r2SCAN gives Pt2Cu4Al [R3m] a V/N of 13.2 Å3/atom.